Simulation summary

Crystal & Space group & System & Theory & Result \\
\hline
silica & P3$_{1}$21 & under 5 GPa & non-SCC DFTB (tight binding) & enthalpy relative to the P6222 structure -46.04 meV/atom \\
Hf3SSe5 & R3 & +1% biaxial strain in the (0001) plane, other dimensions held & HSE06@PBE & calculated smallest direct gap 2.162 eV \\
Al$_{5}$NbTi$_{2}$ & Pmm2 & - & PET-OMat-S (machine-learned potential) & volume 16 Å³/atom \\
ReCuPt4Ga2 & R-3m & - & DFT (PBEsol) & volume 14 Å³/atom \\